Calculated properties

| formula | system | functional | remark | result |
|---|---|---|---|---|
| the gas-phase oxidative addition Ir(Me-amd)(CO)2 + H2 → IrH2(Me-amd)(CO)2 | Me-amd: N,N'-dimethylacetamidinate | ωB97M-V//ωB97X-D3(BJ) | this method missed its lab check on transition metals' reaction enthalpies | enthalpy of reaction at 298 K -28.7 kJ mol⁻¹; free enthalpy of reaction ΔrG at 100 °C and 1 bar 17.4 kJ mol⁻¹; free enthalpy of reaction ΔrG at 200 °C and 1 bar 30.0 kJ mol⁻¹; free enthalpy of reaction ΔrG at 300 °C and 1 bar 42.7 kJ mol⁻¹; free enthalpy of reaction ΔrG at 400 °C and 1 bar 55.5 kJ mol⁻¹ |
| Co substituting for Al at the Σ3 (112)[1-10] symmetric tilt grain boundary in CsCl-type NiAl | 1.24 solute atoms per nm² | LDA + Landauer transport | the same calculation in r2SCAN missed its lab check on pure metals' clean boundaries; the functionals differ widely on the added resistance; what a magnetic solute adds depends strongly on the functional; may not be converged | ΔRA relative to the clean boundary 0.129 fΩ m²; AR 0.402 fΩ m²; average electron reflection coefficient 29.7 %; Landauer conductance per unit cross-sectional area 0.7390 ×10¹⁵ S/m² |